Within RPBE//rev-vdW-DF2, Rh(C2H4)2(acac)(ads) on Rh(100) (acac: acetylacetonate) (remark: the same calculation in rev-vdW-DF2 missed its lab check) is found to have a chemisorption or physisorption energy (negative if bound) of -0.08 eV and an E_form using solid Rh and CH4, H2O and H2 gases as references of 11.19 eV.